an O vacancy with added H near the interface of SiO2 on relaxed Si0.25Ge0.75(001) (0.0 Å into the amorphous SiO2 from interface 1) was studied in DFT (r2SCAN) (remark: one site in one model; the same calculation in HSE06 missed its lab check), where its transition level above valence band of Si0.25Ge0.75 (+1/-1) equals 0.10 eV.